## InAlN2 (P3m1), at 3 GPa
PET-OMat-S (machine-learned potential) results
lowest optical phonon at the zone centre (negative if imaginary): 146.2 cm⁻¹

## tetragonal BaO (P4/nmm, no. 129)
vdW-DF-cx results
hole mass (harmonic mean over directions): 1.596 m_e

## rhombohedral InCu₃O₂ (R3̄m, no. 166), (0001) in-plane biaxial strain of +3.6%
PBEsol results
density of states within about 0.2 eV of the Fermi level: 0.053 states/eV per atom
energy relative to the unstrained cell: 5.633 meV/atom
mean in-plane stress, positive in tension: 1.526 GPa

## trigonal SrCeO₃ (P3m1, no. 156), (0001) biaxial strain, ε_∥ = -4.5%, ε_⊥ = 0
PBE+U results
energy relative to the unstrained cell: 67.25 meV/atom
mean in-plane stress, positive in tension: -16.96 GPa

## rhombohedral Li₂TaSbO₆ (R3, no. 146)
HSE06@PBE results
theoretical smallest direct gap: 5.509 eV

## orthorhombic Ni₅AuZn₆ (Pmmm, no. 47), (100) in-plane biaxial strain of +2%
PBEsol results
volume: 12.2 Å³ per atom

## hexagonal TiHfC₂ (P6₃mc, no. 186)
PET-OMat-S (machine-learned potential) results
formation energy: -0.40 eV per atom

## rhombohedral CsPt₂Se₃ (R3̄m, no. 166)
LDA results
hole mass (harmonic mean over directions): 0.984 m_e